Simulation summary

With rev-vdW-DF2//r2SCAN+rVV10, we obtain for RuO4 adsorbed on a full inhibitor layer of acetic acid (bound by AcOH + OH* → C2H3O2* + H2O; 3.4 per nm²) on amorphous SiO₂ with 4.1×10¹⁴ OH/cm² (A = 1.45 nm² per cell) (remark: not checked against measurements; one patch of a glass that a learned potential made; the slab has a lower form) an adsorption energy for molecular (undissociated) adsorption, negative if favorable of -0.44 eV.
With LAK on r2SCAN geometries, we obtain for diamond-cubic Ge (Fd-3m) with 3.12% of its atoms replaced by Pb (1.4×10²¹ cm⁻³) (periodic arrangement of neutral dopant atoms, undoped bulk r2SCAN cell dimensions, without spin-orbit coupling, E_CBM evaluated at L) (remark: not checked against measurements) an electron–dopant scattering potential (rms matrix element × cell volume) for states 1.11 Å⁻¹ apart and 0.03 eV from the band edge of 5 eV Å³.